## ferroelectric orthorhombic hafnium oxide, vacancy on the Hf sublattice, spin-polarized, total moment 0 μB at charge state 0 and 1 μB at charge state -1
r2SCAN results
remark: the same atoms are lower as another defect; a lower electronic state was found; such energies were too low in their lab check
vertical PL energy, conduction band electron captured by the defect at q = 0: 0.41 eV
Franck-Condon photoionization energy for hole release from charge 0: 4.53 eV

## diamond cubic Si in Fd-3m, interstitial Rh, net spin 2 μB at charge +1 and 1 μB at charge 0
HSE06 results
remark: such energies were too low in their lab check
vertical PL energy, conduction band electron captured by the defect at q = +1: 0.94 eV
E_abs for electron photoemission to the conduction band from q = 0 (vertical): 1.04 eV
vertical optical emission energy, defect to valence band, charge 0 before capture: 0.10 eV
Franck-Condon photoionization energy for hole release from charge +1: 0.20 eV